DFT results

## bare monoclinic HfO2(001), Si atom (bonded to H and 3 C, and to Hf of the surface) of intact adsorbed SiHMe3, coverage 0.95 per nm²
PBEsol ΔSCF on r2SCAN+rVV10 geometries results
remark: not checked against measurements; the surface is metastable, as it has a lower form; at best metastable, as a reacted form is lower
core-level Si 2p3/2 binding-energy shift (relative to Si bonded to H and 3 C in gaseous SiHMe3): 0.31 eV

## monoclinic zirconia, F–Ga defect pair (F$_\text{i}$–Ga$_\text{Zr}$), charge -1, spin 1/2, about C1 symmetry, nucleus: F with 3 Zr at 2.15 to 2.68 Å and 3 O at 2.38 to 2.45 Å, part of the defect, 2.38 Å from the atom with the most spin
PBEsol on HSE06 geometries results
remark: this charge is never the stable one; in a test radical the isotropic part was over 25% off the all-electron value
isotropic part of the fluorine-19 hyperfine coupling: -5.95 MHz
anisotropic hf coupling A$_{aniso}$ of ¹⁹F (A∥ = A$_{iso}$ + 2A_aniso): -3.84 MHz